Simulation summary

NEVPT2 predicts that orthorhombic aluminum tungstate [Pbcn] has an energy of the ⁴T2 crystal-field band of trivalent chromium of 2.07 eV and a Cr(III) ⁴T1(F) vertical excitation energy of 3.09 eV. r2SCAN predicts that rhombohedral K2 O6 Te1 Ti1 [R3] has a total magnetic moment per atom of 0.00 μ_B/atom. VASP (PBEsol with hybrid band edges) gives GaSb:Zn ([Zn] = 10^18.82 cm⁻³, growth temperature 400 °C, anion share 0.4) a common logarithm of the number of holes per cubic centimeter of 18.82, a common logarithm of the compensating charge per cubic centimetre of 13.49, a log₁₀(solubility/cm⁻³) of 19.90 and a chemical-potential supersaturation of -0.345 eV. r2SCAN predicts that ZnZrSb2O8 [P2] has an Eb (hydrogenic donor) of 24.06 meV, an effective Bohr radius of a hydrogenic donor of 18.0 Å and an ε_static (point-charge screening) of 16.5. r2SCAN gives GdCo3 [R-3m] an average volume per atom of 14.9 Å^3/atom. r2SCAN gives orthorhombic CmAl4 [Imma] a calculated density of 6.19 g/cc, a decomposition energy ΔEd (compound minus competing phases) of 1 meV per atom, a cohesive energy of the solid of 3.96 eV per atom and a total DOS at the Fermi energy of 0.21 per eV per atom. r2SCAN+rVV10 gives LiInGeO4 [Pnma] a DOS effective mass of electrons mde of 0.34 m_e, an electron effective mass in the lightest direction of 0.32 m_e, a largest principal value of the conduction-band effective mass tensor of 0.36 m_e, an energy of the next band above the CBM at the same k-point, relative to the CBM of 2.05 eV, a valence-band DOS effective mass of 4.56 m_e and a smallest principal effective mass of holes of 0.92 m_e. r2SCAN+rVV10 gives calcite-type aluminum orthoborate a self-trapping energy of the hole polaron of 0.61 eV and a STH level depth of 1.88 eV. BEEF-vdW predicts that interstitial H in SmCu4Al8 [I4/mmm] (remark: 4f moments left out) has an E_bind (single H interstitial) of -0.83 eV, a volume change on inserting one H atom of 3.0 Å3 and a net spin moment change of the simulation cell after inserting one hydrogen atom of 0.00 μ_B. PBE barriers and bonds in kinetic Monte Carlo gives Pd(100) strained by +2% and exposed to Ag at a flux of 100 ML/s at 428 K a log₁₀ of the nucleation density in islands/cm² of 12.77 and an uncovered seed fraction at 1 ML of 4.44 %. VASP (PBEsol, Makov-Payne) predicts that Al26Ga22N48 doped with germanium has an ε(+/−) depth of -0.473 eV, an effective correlation energy U of 1.03 eV and an optical ionization energy of 1.17 eV. HSE06 gives tetragonal Al1 F6 Tl1 [P42/m] a calculated minimum vertical gap between the valence and conduction bands of 4.33 eV.